1. α-cristobalite SiO2(101) with 4.9 single silanols per nm², reaction O-WCl4* + NH3 → O-WCl3(NH2)* + HCl (co-reactant's ligand exchange; following O-H* + WCl5 → O-WCl4* + HCl; the grafted W is bonded to one O and one OH of the surface), 1.63 nm² cell: HSE06-D3(BJ)//r2SCAN+rVV10 with a ωB97M-V cluster correction (remark: not checked against measurements) adsorption energy prior to reaction, negative for binding -1.67 eV, energy change on going from the separated reactants to the separated products 0.06 eV, energy of reaction from isolated reactants to adsorbed products, before any product desorbs -0.40 eV, desorption energy of the volatile product 0.46 eV